DFT results

Within r2SCAN meta-GGA, SrBaNaO6I [F-43m, No. 216] (remark: doubtful: the cell and its end members may not have kept one structure) is found to have a ΔH_mix relative to NaBa2O6I (Fm-3m) and NaSr2O6I (Fm-3m) of 7.346 meV per atom.